Computed values

When a neutral nickel-on-tantalum antisite defect (NiTa) (14-fold site) in orthorhombic Ni3Ta4 (Cmmm) (28-atom supercell, Ni-rich conditions) is calculated with HSE06 hybrid DFT (remark: doubtful: it includes the strain energy of another functional's geometry), the defect formation energy is -0.10 eV.

When a neutral Y-on-Ag antisite in Sr2YAgSe4 (P2/m) (32-atom cell, from the pure elements) is calculated with r2SCAN meta-GGA, the defect formation energy is -2.95 eV.

We ran r2SCAN meta-GGA on a neutral missing cesium atom (VCs) (site 1 of 2) in trigonal Cs3As2Cl9 (P-3m1) (28 atoms per supercell, pure elements as reference) and found that its defect formation energy is 5.23 eV.

When a neutral strontium-on-lanthanum antisite defect (SrLa) in trigonal Pt2LaSrP2 (P-3m1) (24 atoms per supercell, pure elements as reference) is calculated with DFT (PBEsol), the defect formation energy is 1.09 eV.

When a neutral Ga-on-In antisite (site 1 of 2) in ScIn4GaN6 (P3) (36-atom cell, from the pure elements) is calculated with DFT (PBEsol), the defect formation energy is -1.02 eV.

When a neutral nickel-on-copper antisite defect (NiCu) in trigonal InCuNiHf (P-3m1) (32 atoms per supercell, pure elements as reference) is calculated with r2SCAN+rVV10, the defect formation energy is -0.36 eV.

We ran r2SCAN meta-GGA on a neutral Al-on-Rh antisite in TiRh4Zn2Al (P4/mmm) (32-atom cell, from the pure elements) and found that its defect formation energy is 1.62 eV.

When a neutral gallium-on-indium antisite defect (GaIn) (site 2 of 3) in monoclinic ordered Sc0.125In0.75Ga0.125N (C2/m) (32 atoms per supercell, pure elements as reference) is calculated with OFR2 (remark: doubtful: it includes the strain energy of another functional's geometry), the defect formation energy is -0.12 eV.

When a neutral phosphorus-on-aluminum antisite defect (PAl) (site 5 of 6) in rhombohedral Al6GaPAs6 (R3m) (42 atoms per supercell, pure elements as reference) is calculated with r2SCAN meta-GGA, the defect formation energy is 3.20 eV.

When a neutral missing hafnium atom (VHf) (site 5 of 5) in monoclinic NbHf5TiC7 (Cm) (42 atoms per supercell, pure elements as reference) is calculated with r2SCAN+D3(BJ) (remark: doubtful: it includes the strain energy of another functional's geometry), the defect formation energy is 10.27 eV.

We ran DFT (PBEsol) on a neutral cadmium-on-lanthanum antisite defect (CdLa) in hexagonal AlCdLa3S7 (P63) (24 atoms per supercell, pure elements as reference) and found that its defect formation energy is 6.17 eV.

When a neutral O vacancy (site 1 of 3) in PdTe2O5 (C2/c) (32-atom cell, from the pure elements) is calculated with r2SCAN meta-GGA, the defect formation energy is 2.07 eV.

We ran r2SCAN+rVV10 on the neutral selenium self-interstitial (Se_i) in trigonal BiSb5Se3Te6 (P3m1) (45 atoms per supercell, pure elements as reference) (remark: doubtful: it includes the strain energy of another functional's geometry) and found that its defect formation energy is 1.15 eV.

We ran HSE06 hybrid DFT on a neutral Xe interstitial in Ac3O4I (P4/mmm) (32-atom cell, from the pure elements) (remark: doubtful: it includes the strain energy of another functional's geometry) and found that its defect formation energy is 3.71 eV.

When a neutral H interstitial in Sr4CaS5 (I4/mmm) (30-atom cell, from the pure elements) is calculated with MACE-MPA-0 (machine-learned potential), the defect formation energy is 1.10 eV.

When a neutral missing sulfur atom (VS) (site 3 of 3) in monoclinic Zn3Cd3TeS3Se2 (Cm) (36 atoms per supercell, pure elements as reference) is calculated with r2SCAN meta-GGA, the defect formation energy is 2.78 eV.

When a neutral missing copper atom (VCu) in cubic Cu3Ba4O6Se (Im-3m) (28 atoms per supercell, pure elements as reference) is calculated with r2SCAN-L (remark: doubtful: it includes the strain energy of another functional's geometry), the defect formation energy is 1.56 eV.

We ran N12 on a neutral missing tellurium atom (VTe) (site 1 of 5) in tetragonal BiLa4Te7 (P-4m2) (24 atoms per supercell, pure elements as reference) (remark: doubtful: it includes the strain energy of another functional's geometry) and found that its defect formation energy is 2.38 eV.

When a neutral W vacancy (5-fold site) in W2CrTeO12 (P1) (32-atom cell, from the pure elements) is calculated with DFT (PBEsol), the defect formation energy is 17.69 eV.

When a neutral Rh vacancy (site 1 of 3) in La2HfRh4Ge3 (P-4m2) (30-atom cell, from the pure elements) is calculated with DFT (PBEsol), the defect formation energy is 2.11 eV.

When a neutral Ag vacancy (site 1 of 3) in Ag5Al (Cmmm) (36-atom cell, Ag-rich) is calculated with BEEF-vdW (remark: doubtful: it includes the strain energy of another functional's geometry), the defect formation energy is 0.30 eV.

When a neutral missing gold atom (VAu) in hexagonal AuHf4GeN2 (P-6m2) (32 atoms per supercell, pure elements as reference) is calculated with HSE06 hybrid DFT (remark: doubtful: it includes the strain energy of another functional's geometry), the defect formation energy is 2.46 eV.

We ran DFT (PBEsol) on the neutral barium self-interstitial (Ba_i) in tetragonal Al4Mg8Ba (I4/mmm) (52 atoms per supercell, pure elements as reference) and found that its defect formation energy is 2.66 eV.

When a neutral missing gallium atom (VGa) (site 1 of 6) in triclinic Ga6InSb7 (P1) (28 atoms per supercell, pure elements as reference) is calculated with PBEsol+D3(BJ) (remark: doubtful: it includes the strain energy of another functional's geometry), the defect formation energy is 2.08 eV.

When a neutral missing calcium atom (VCa) in monoclinic ZnRhCa (C2/m) (36 atoms per supercell, pure elements as reference) is calculated with MACE-MPA-0 (machine-learned potential), the defect formation energy is 1.35 eV.

When a neutral missing oxygen atom (VO) (site 4 of 4) in orthorhombic Ba2In2O5 (barium indate) (Pmm2) (36 atoms per supercell, pure elements as reference) is calculated with HSE06 hybrid DFT (remark: doubtful: it includes the strain energy of another functional's geometry), the defect formation energy is 2.60 eV.

When a neutral Ta vacancy in Ta2PtAl3 (R-3m) (24-atom cell, from the pure elements) is calculated with SevenNet-l3i5 (machine-learned potential), the defect formation energy is 1.69 eV.

We ran HSE06 hybrid DFT on a neutral carbon interstitial (C_i) in hexagonal Pt3Y7 (P63mc) (40-atom supercell, Pt-rich conditions) (remark: doubtful: it includes the strain energy of another functional's geometry) and found that its defect formation energy is -0.57 eV.

We ran rVV10 on the neutral tantalum self-interstitial (Ta_i) in trigonal TaZrHfS6 (P312) (27 atoms per supercell, pure elements as reference) and found that its defect formation energy is -0.15 eV.

We ran r2SCAN meta-GGA on the neutral oxygen self-interstitial (O_i) in monoclinic Sc2Sr2O5 (C2/m) (36 atoms per supercell, pure elements as reference) and found that its defect formation energy is -0.28 eV.

When a neutral missing boron atom (VB) (site 6 of 8) in monoclinic Co3Fe5B8 (Pm) (32 atoms per supercell, pure elements as reference) is calculated with r2SCAN+rVV10 (remark: doubtful: it includes the strain energy of another functional's geometry), the defect formation energy is 1.06 eV.

When a neutral missing silicon atom (VSi) (6-fold site) in hexagonal ZrCo6Si4 (P-6m2) (33 atoms per supercell, pure elements as reference) is calculated with DFT (PBEsol), the defect formation energy is 3.93 eV.